Formula, Symmetry, Theory, Result
C14H18N4O2S2Si, "C2, monoclinic", r2SCAN+rVV10, number of 2p electrons per carbon atom in filled states 2.7; centre of gravity of the occupied C 2p states with respect to the top of the valence band -5.12 eV; number of 2p electrons per oxygen atom in filled states 4.7; centre of gravity of the occupied O 2p states with respect to the top of the valence band -4.66 eV; number of 3p electrons per sulfur atom in filled states 4.3; centre of gravity of the occupied S 3p states with respect to the top of the valence band -1.98 eV
Li2CaRuF8, Cmmm, r2SCAN, number of 4d electrons per ruthenium atom in filled states 5.6; centre of gravity of the occupied Ru 4d states with respect to the top of the valence band -3.71 eV; number of 2p electrons per fluorine atom in filled states 5.7; centre of gravity of the occupied F 2p states with respect to the top of the valence band -4.07 eV
Cm2Ni2Cu, "Immm, orthorhombic", r2SCAN, number of 3d electrons per copper atom in filled states 9.7; normalized first moment of the occupied Cu 3d projected density of states about E_F -3.13 eV
HfTi2NiRh2Al3, Amm2, r2SCAN, number of 5d electrons per hafnium atom in filled states 3.0; normalized first moment of the occupied Hf 5d projected density of states about E_F -2.73 eV; number of 3d electrons per titanium atom in filled states 2.8; normalized first moment of the occupied Ti 3d projected density of states about E_F -2.00 eV; number of 3d electrons per nickel atom in filled states 8.9; normalized first moment of the occupied Ni 3d projected density of states about E_F -2.31 eV
BaLaMn2O6, "P4/mmm, tetragonal", r2SCAN+U, number of 5p electrons per barium atom in filled states 5.9; normalized first moment of the occupied Ba 5p projected density of states about E_F -11.13 eV; number of 5d electrons per lanthanum atom in filled states 1.1; normalized first moment of the occupied La 5d projected density of states about E_F -3.54 eV; number of 4f electrons per lanthanum atom in filled states 0.2; normalized first moment of the occupied La 4f projected density of states about E_F -2.53 eV
BaMnGe2Cl8, "P-1, triclinic", r2SCAN+U+rVV10, number of 4p electrons per germanium atom in filled states 1.6; number of 3p electrons per chlorine atom in filled states 5.5; centre of gravity of the occupied Cl 3p states with respect to the top of the valence band -2.59 eV
Y3IrAg2In3, P-62m, r2SCAN, number of 4d electrons per yttrium atom in filled states 2.0; normalized first moment of the occupied Y 4d projected density of states about E_F -2.08 eV; number of 5d electrons per iridium atom in filled states 8.1; normalized first moment of the occupied Ir 5d projected density of states about E_F -2.29 eV; number of 4d electrons per silver atom in filled states 9.7; normalized first moment of the occupied Ag 4d projected density of states about E_F -5.35 eV
C12H10Cl2N2S2, P21/c, r2SCAN+rVV10, number of 2p electrons per carbon atom in filled states 2.7; centre of gravity of the occupied C 2p states with respect to the top of the valence band -5.10 eV; number of 1s electrons per hydrogen atom in filled states 0.7; centre of gravity of the occupied H 1s states with respect to the top of the valence band -5.83 eV; number of 2p electrons per nitrogen atom in filled states 3.6; centre of gravity of the occupied N 2p states with respect to the top of the valence band -3.12 eV
CuInGaO4, "R3m, rhombohedral", r2SCAN+U, number of 4s electrons per gallium atom in filled states 0.5; centre of gravity of the occupied Ga 4s states with respect to the top of the valence band -7.61 eV; number of 4p electrons per gallium atom in filled states 0.7; centre of gravity of the occupied Ga 4p states with respect to the top of the valence band -5.68 eV; number of 2p electrons per oxygen atom in filled states 5.0; centre of gravity of the occupied O 2p states with respect to the top of the valence band -4.31 eV
BaScGa2, P4/mmm, r2SCAN, number of 4p electrons per gallium atom in filled states 2.6; normalized first moment of the occupied Ga 4p projected density of states about E_F -1.93 eV
HfMnPt2, "P4/mmm, tetragonal", r2SCAN, number of 5d electrons per hafnium atom in filled states 3.0; normalized first moment of the occupied Hf 5d projected density of states about E_F -3.82 eV; number of 3d electrons per manganese atom in filled states 5.6; normalized first moment of the occupied Mn 3d projected density of states about E_F -3.12 eV; number of 5d electrons per platinum atom in filled states 8.9; normalized first moment of the occupied Pt 5d projected density of states about E_F -4.32 eV
La5ZnSe4, I4/mmm, r2SCAN+rVV10, number of 4p electrons per selenium atom in filled states 4.4; normalized first moment of the occupied Se 4p projected density of states about E_F -4.30 eV
Rb3CeSc3Se8, "R-3m, rhombohedral", r2SCAN+rVV10, number of 4p electrons per selenium atom in filled states 4.8; centre of gravity of the occupied Se 4p states with respect to the top of the valence band -1.65 eV
Cs6PbBr8, R-3, r2SCAN+rVV10, number of 5p electrons per cesium atom in filled states 6.0; centre of gravity of the occupied Cs 5p states with respect to the top of the valence band -6.82 eV; number of 6s electrons per lead atom in filled states 2.0; centre of gravity of the occupied Pb 6s states with respect to the top of the valence band -6.09 eV; number of 6p electrons per lead atom in filled states 1.4; number of 4p electrons per bromine atom in filled states 5.7
Y6GaSe2S3, "C2/m, monoclinic", r2SCAN, number of 4d electrons per yttrium atom in filled states 2.1; number of 4s electrons per gallium atom in filled states 1.2; normalized first moment of the occupied Ga 4s projected density of states about E_F -6.32 eV; number of 4p electrons per gallium atom in filled states 2.6; normalized first moment of the occupied Ga 4p projected density of states about E_F -1.40 eV; number of 4p electrons per selenium atom in filled states 4.6
Nd2Mn3Cu9P7, "P-6, hexagonal", r2SCAN, number of 3p electrons per phosphorus atom in filled states 4.2; normalized first moment of the occupied P 3p projected density of states about E_F -4.61 eV
Rb2KAsBr6, "Fm-3m, cubic", r2SCAN+rVV10, number of 4p electrons per rubidium atom in filled states 6.0; centre of gravity of the occupied Rb 4p states with respect to the top of the valence band -10.01 eV; number of 3p electrons per potassium atom in filled states 6.0; centre of gravity of the occupied K 3p states with respect to the top of the valence band -12.18 eV; number of 4s electrons per arsenic atom in filled states 2.0; centre of gravity of the occupied As 4s states with respect to the top of the valence band -9.17 eV
Ca4Al, Ibam, r2SCAN, number of 3p electrons per aluminum atom in filled states 3.3; normalized first moment of the occupied Al 3p projected density of states about E_F -1.32 eV
Ba2Nd2Fe4O11, "Cmmm, orthorhombic", r2SCAN+U, number of 5p electrons per barium atom in filled states 5.9; centre of gravity of the occupied Ba 5p states with respect to the top of the valence band -11.30 eV; number of 5d electrons per neodymium atom in filled states 1.2; centre of gravity of the occupied Nd 5d states with respect to the top of the valence band -2.98 eV; number of 3d electrons per iron atom in filled states 5.7; centre of gravity of the occupied Fe 3d states with respect to the top of the valence band -5.48 eV
MnNb(PO4)2, "P21/m, monoclinic", r2SCAN+U, number of 3d electrons per manganese atom in filled states 5.1; centre of gravity of the occupied Mn 3d states with respect to the top of the valence band -3.84 eV; number of 4d electrons per niobium atom in filled states 2.8; centre of gravity of the occupied Nb 4d states with respect to the top of the valence band -5.12 eV; number of 3p electrons per phosphorus atom in filled states 1.0; centre of gravity of the occupied P 3p states with respect to the top of the valence band -8.08 eV
LaRhGa3, "Cmcm, orthorhombic", r2SCAN, number of 5d electrons per lanthanum atom in filled states 2.1; normalized first moment of the occupied La 5d projected density of states about E_F -2.48 eV; number of 4f electrons per lanthanum atom in filled states 0.2; normalized first moment of the occupied La 4f projected density of states about E_F -1.72 eV; number of 4d electrons per rhodium atom in filled states 8.4; normalized first moment of the occupied Rh 4d projected density of states about E_F -2.42 eV
ScZr2, "P6/mmm, hexagonal", r2SCAN, number of 3d electrons per scandium atom in filled states 1.7; normalized first moment of the occupied Sc 3d projected density of states about E_F -0.99 eV; number of 4d electrons per zirconium atom in filled states 3.3; normalized first moment of the occupied Zr 4d projected density of states about E_F -1.04 eV
La4Pt3Si, "Pmm2, orthorhombic", r2SCAN, number of 3p electrons per silicon atom in filled states 2.9; normalized first moment of the occupied Si 3p projected density of states about E_F -2.00 eV
Sc6Ni5Ge, Immm, r2SCAN, number of 3d electrons per scandium atom in filled states 1.9; normalized first moment of the occupied Sc 3d projected density of states about E_F -2.18 eV; number of 3d electrons per nickel atom in filled states 8.9; normalized first moment of the occupied Ni 3d projected density of states about E_F -2.01 eV; number of 4s electrons per germanium atom in filled states 1.4; normalized first moment of the occupied Ge 4s projected density of states about E_F -9.09 eV